Formula	Case	Method	Remark	Result
amorphous InGaZnO4 generated with a cooling rate of 3 K/ps	Ga atom (neighbours O at 1.81, 1.83 and 1.89 Å; H at 1.67 Å; nearest metal Zn at 3.01 Å; 1.67 Å from the defect) at an O vacancy holding two H (charge +2; as one H on metal and a hydroxyl; the missing O was bonded to 2 In and 1 Ga; nearest metals Ga at 1.9 Å, In at 2.0 Å, In at 2.3 Å, Ga at 3.3 Å and Zn at 3.6 Å)	HSE06 on r²SCAN geometries	such values missed their lab check; a learned potential made the glass	quadrupole coupling C_Q of ⁷¹Ga -14.6 MHz; field-gradient asymmetry η 0.71
Ga2O3 with an amorphous structure	Ga atom (bonded to 5 O; 3.22 Å from the defect) at an O vacancy holding one H (charge +1; as H on metal; the missing O was bonded to 4 Ga; nearest metals Ga at 1.8 Å, Ga at 2.1 Å, Ga at 2.2 Å, Ga at 2.3 Å and Ga at 3.4 Å)	LAK on r²SCAN geometries	such values missed their lab check; a learned potential made the glass	quadrupole coupling C_Q of ⁷¹Ga -16.9 MHz